Calculated properties

With r2SCAN+rVV10, we obtain for C10H13BiI2O2 (C2/c) a m_e* of 6.30 m0.

Calculations on C8H8ClN3O5Ru (#2) with r2SCAN+rVV10 yield a m_e* of 7.20 m0.

Calculations on triclinic Rb2Cr2O7 (#2) with DFT-r2SCAN yield a m_e* of 38.00 m0.

With r2SCAN+rVV10, we obtain for C14H13NO3S (#2) a m_e* of 4.80 m0.

Calculations on AgZnF5 (#15) with DFT-r2SCAN yield a m_e* of 2.40 m0.

Calculations on C8H5N4NaO4 (#2) with r2SCAN+rVV10 yield a m_e* of 6.70 m0.

Calculations on Tl4PaSe4 (#12) with r2SCAN+rVV10 yield a m_e* of 1.10 m0.

With r2SCAN+U, we obtain for MgVP4O12 (#15) a m_e* of 0.53 m0.

Calculations on C9H7N5 (P-1) with r2SCAN+rVV10 yield a m_e* of 3.30 m0.

With DFT-r2SCAN, we obtain for AgBi3O2(PO4)2 (#1) a m_e* of 1.20 m0.

Calculations on Ga3AlP4 (#121) with DFT-r2SCAN yield a m_e* of 0.41 m0.

Calculations on Pb4SeBr6 (#44) with r2SCAN+rVV10 yield a m_e* of 0.38 m0.

Calculations on Cs2Cu(CO3)2 (#43) with DFT-r2SCAN yield a m_e* of 10.00 m0.

Calculations on FrCr(SeO4)2 (R-3) with r2SCAN+U yield a m_e* of 11.00 m0.

With DFT-r2SCAN, we obtain for Sr3CuNb2O9 (#12) a m_e* of 3.00 m0.

Calculations on ZrFeIrAl (#216) with DFT-r2SCAN yield a m_e* of 0.66 m0.